According to r²SCAN, a neutral O interstitial in Ba6PN2 [P-1] (36-atom cell, from the pure elements) has a formation energy E_f of -4.82 eV.
At the SevenNet-l3i5 (machine-learned potential) level, a V_Zr[0] center in Hf₂ZrC₃ [C2/m, No. 12] (relative to the pure elements, supercell of 24 atoms) shows a formation energy E_f of 7.99 eV.